DFT results

| Compound | Symmetry | Functional | Result |
|---|---|---|---|
| CuAs3 | No. 229 | r2SCAN | density 6.74 g/cm³; atomisation energy per atom 2.92 eV/atom; density of states at the Fermi energy 0.514 per eV per atom |
| RePbO4I | No. 31 | r2SCAN+rVV10 | density 7.24 g/cm³; energy relative to the most stable decomposition products 10 meV atom⁻¹; atomisation energy per atom 4.95 eV/atom |